First-principles data

With DFT-PBEsol, we obtain for Pd4Sn7Bi (space group P-43m, #215) a mean linear thermal expansion at 300 K in the full quasi-harmonic approximation by PBEsol of 15.5 10⁻⁶/K and a share of the positive part of the expansion at 300 K that modes with a negative Grüneisen parameter cancel, by PBEsol of 0.0 %.

Calculations on Cd2(CN2)F2 (space group P2/m) with PBEsol, fully quasi-harmonic yield a mean linear thermal expansion at 300 K in the full quasi-harmonic approximation by PBEsol of 11.0 10⁻⁶/K.

With PBEsol, fully quasi-harmonic, we obtain for Ni3Al7 (space group Im-3m, #229) a mean linear thermal expansion at 300 K in the full quasi-harmonic approximation by PBEsol of 11.1 10⁻⁶/K.

With DFT-PBEsol, we obtain for Li2RhPb (space group F-43m, #216) a mean linear thermal expansion at 300 K in the full quasi-harmonic approximation by PBEsol of 17.0 10⁻⁶/K and a share of the other modes' expansion at 300 K that stiffening modes cancel, by PBEsol of 0.0 %.

With PBEsol, fully quasi-harmonic, we obtain for TaNiB (space group Pnma, #62) a mean linear thermal expansion at 300 K in the full quasi-harmonic approximation by PBEsol of 6.5 10⁻⁶/K.

Calculations on HfGeO4 (space group I41/a) with DFT-PBEsol yield a mean linear thermal expansion at 300 K in the full quasi-harmonic approximation by PBEsol of 5.0 10⁻⁶/K and a share of the other modes' expansion at 300 K that stiffening modes cancel, by PBEsol of 0.0 %.

Calculations on Ra2YTaO6 (space group Fm-3m) with DFT-PBEsol yield a mean linear thermal expansion at 300 K in the full quasi-harmonic approximation by PBEsol of 7.4 10⁻⁶/K and a share of the other modes' expansion at 300 K that stiffening modes cancel, by PBEsol of 4 %.

Calculations on La8Ni4Al4I3 (space group P-6m2) with PBEsol, fully quasi-harmonic yield a mean linear thermal expansion at 300 K in the full quasi-harmonic approximation by PBEsol of 14.0 10⁻⁶/K.